Simulation summary

[LDA] YFI₂ (space group P6₃/mmc): bulk modulus = 35 GPa